DFT results

| formula | space group | case | method | min. optical phonon freq. at Γ (imag. as negative) [cm^-1] |
|---|---|---|---|---|
| AlNbO₄ | Cmmm, orthorhombic | lattice fixed to that of TiNbO₄ | HSE | -50.38 |
| Cd₂SrS₃ | Immm, orthorhombic | - | r²SCAN | -36.98 |
| TaMo₅ | Cmmm, orthorhombic | external pressure of 15 GPa | PET-OMat-S (machine-learned potential) | 168.3 |
| cubic perovskite BaMoO₃ | Pm3̄m, cubic | -2% [111] uniaxial strain | HSE12s+SOC | 145.4 |